{"compound": "OH-covered m-HfO2(-111) (terminal hydroxyls: 2.3 nm⁻², bridging hydroxyls: 2.3 nm⁻²)", "system": "reaction O-[C3H9Si]* + Ru(EtCp)2 → O-Ru(EtCp)* + [C3H9Si]EtCp (Ru(EtCp)2 = bis(ethylcyclopentadienyl)ruthenium) at a full inhibitor layer of (dimethylamino)trimethylsilane (bound by SiMe3(NMe2) + H* → SiC3H9* + C2H7N; 3.1 per nm²), 1.31 nm² cell, gas at 10 Pa", "method": "transition-state theory on r²SCAN+rVV10", "remark": "not checked against measurements; from a constrained structure, not a true saddle; with estimated vibrations", "decadic logarithm of the reaction probability per incident molecule at 250 °C": -56.8}
{"compound": "bare W(110) surface", "system": "reaction Hf(NMe2)4 → C8H23HfN4* + H* (by C-H scission; Hf(NMe2)4 = tetrakis(dimethylamido)hafnium) at a full inhibitor layer of tris(dimethylamino)(methyl)silane (bound by SiMe(NMe2)3 → SiC5H15N2* + C2H6N*; 1.3 per nm²), 1.48 nm² cell", "method": "r²SCAN+rVV10", "remark": "not checked against measurements; a product has no bond to the surface, and might desorb; the inhibitors move aside, over an unknown barrier", "reaction energy from the separated reactants to the adsorbed products [eV]": 0.04}
{"compound": "non-crystalline SiO2 with 4.1 surface OH groups per square nanometer", "system": "reaction C4H11O2Si* + H2O → C4H12O3Si + H* at a full inhibitor layer of butyltrihydroxysilane (bound by Si(nBu)(OH)3 + H* → SiC4H11O2* + H2O; 2.8 per nm²), 1.45 nm² cell", "method": "r²SCAN+rVV10", "remark": "this method missed its lab check on layers' densities and losses; one patch of a glass that a learned potential made; the slab has a lower form", "energy barrier with respect to the adsorbed state [eV]": 1.68, "apparent barrier (transition state vs. separated reactants) [eV]": 0.86, "reaction energy from the separated reactants to the adsorbed products [eV]": -0.15, "overall energy change of reaction from isolated reactants to isolated products [eV]": 1.13, "ΔE_des (gaseous product) [eV]": 1.28}
{"compound": "bare TiN(100) surface", "system": "reaction Co(CO)3(NO) → O* + C3CoNO3* at a full inhibitor layer of butanethiol (bound by BuSH → C4H9S* + ½ H2; 5.6 per nm²), 1.78 nm² cell", "method": "optB88-vdW//r²SCAN+rVV10", "remark": "not checked against measurements; the inhibitors move aside, over an unknown barrier; the reference layer relaxed to a lower form", "reaction energy from the separated reactants to the adsorbed products [eV]": 0.75}
{"compound": "bare Ru(0001) surface", "system": "bis(ethylcyclopentadienyl)ruthenium adsorbed on a full inhibitor layer of phenol (bound by phenol → C6H5O* + ½ H2; 2.5 per nm²), 1.57 nm² cell", "method": "transition-state theory on rev-vdW-DF2//r²SCAN+rVV10", "remark": "not checked against measurements; with estimated vibrations", "Arrhenius E_des for intact molecular desorption at 250 °C [eV]": 0.72, "log10 of the rate coefficient for molecular desorption in s⁻¹ at 150 °C": 9.7, "log10 of the rate coefficient for molecular desorption in s⁻¹ at 250 °C": 11.3, "log10 of the rate coefficient for molecular desorption in s⁻¹ at 350 °C": 12.4}
{"compound": "bare Cu(111)", "system": "reaction [C4H9S]* + Hf(MeCp)2Me2 → Me* + [C4H9S]Hf(MeCp)2Me (Hf(MeCp)2Me2 = dimethylbis(methylcyclopentadienyl)hafnium) at a full inhibitor layer of butanethiol (bound by BuSH → C4H9S* + ½ H2; 6.1 per nm²), 1.48 nm² cell", "method": "optB88-vdW//r²SCAN+rVV10", "remark": "not checked against measurements; a structure isn't fully relaxed; a surface atom is drawn up, over an unknown barrier; an inhibitor lifts off the surface, over an unknown barrier; from a constrained structure, not a true saddle; its electronic state is in doubt", "apparent barrier (transition state vs. separated reactants) [eV]": 2.71, "energy barrier with respect to the adsorbed state [eV]": 3.39}